Compound  Symmetry  Method  Result
calcium palladium silicide (CaPd₃Si₂)  No. 74  DFT (r2SCAN)  number of 4d electrons per palladium atom in filled states 9.4; mean energy of the filled palladium 4d states measured from the Fermi level -4.04 eV; number of 3p electrons per silicon atom in filled states 3.0; mean energy of the filled silicon 3p states measured from the Fermi level -4.24 eV
HfNiGa2  I4mm  DFT (r2SCAN)  average Hf Bader charge 1.52 e; average Ni Bader charge -0.87 e; average Ga Bader charge -0.32 e